- I4/mmm HfH$_{2}$ (112)/F$\bar{4}$3m TiCoSb (110): r2SCAN+rVV10 shortest film–substrate distance 2.20 Å, interface dipole potential step ΔV -0.87 eV
- I4/mcm Ta$_{2}$Si (101)/Imma NiFe$_{2}$O$_{4}$ (100) [spinel (110)]: r2SCAN+rVV10 shortest film–substrate distance 2.04 Å, interface dipole potential step ΔV -0.99 eV
- P$\bar{3}$m1 Sb$_{2}$Te (0001)/R$\bar{3}$ CaPtF$_{6}$ (01$\bar{1}$2): r2SCAN+rVV10 shortest film–substrate distance 2.85 Å, interface dipole potential step ΔV -0.52 eV
- P4/nmm AgLaOS (001)/Fd$\bar{3}$m ZnGa$_{2}$O$_{4}$ (100): r2SCAN+rVV10 shortest film–substrate distance 2.28 Å, interface dipole potential step ΔV -0.58 eV